First-principles data

* Mg₄S₂SeTe (P3m1, no. 156): MACE-MPA-0 (machine-learned potential) bulk elastic modulus 45 GPa
* Cd₂MgS₃ (Cc, no. 9): DFT (PBEsol) bulk elastic modulus 60 GPa
* B2 VRu (Pm3̄m, no. 221): DFT (LDA) bulk elastic modulus 289 GPa
* MnRu₂Zn (Fm3̄m, no. 225): DFT (r2SCAN) (remark: not the ground state; doubtful) bulk elastic modulus 195 GPa
* FeTi₂S₄ (Fd3̄m, no. 227): SevenNet-l3i5 (machine-learned potential) (remark: not the ground state) bulk elastic modulus 99 GPa
* TaPd₇ (C2/m, no. 12): EAM (force field) bulk elastic modulus 162 GPa
* VCo₇ (P6̄m2, no. 187): DFT (r2SCAN) (remark: doubtful) bulk elastic modulus 213 GPa
* MgCrMn₂B₄ (Pmmm, no. 47): DFT (r2SCAN) bulk elastic modulus 198 GPa
* Pt₃Ni₃Mg₂ (Pmmm, no. 47): DFT (PBEsol) bulk elastic modulus 178 GPa
* TaMo (C2/m, no. 12): DFT (PBEsol) bulk elastic modulus 245 GPa
* Ti4CoAg3 (P4/mmm): PET-OMat-S (machine-learned potential) bulk elastic modulus 112 GPa
* V₂Al (Fmmm, no. 69): HSEsol bulk elastic modulus 182 GPa
* HfAuGa (P6̄2m, no. 189), lattice parameters set to HfRhGa values: MACE-MPA-0 (machine-learned potential) bulk elastic modulus 228 GPa
* ordered GaSb₀.₅P₀.₅ (Pmc2₁, no. 26): DFT (r2SCAN) bulk elastic modulus 67 GPa
* ordered ZnSe₀.₂Te₀.₈ (I4̄, no. 82): Stillinger-Weber (force field) bulk elastic modulus 62 GPa
* Ti₂NiAl₃ (R3̄m, no. 166): DFT (PBEsol) bulk elastic modulus 137 GPa